{"formula": "suredaite (PbS₃Sn)", "xc": "PBE", "formation energy [eV atom⁻¹]": -0.45}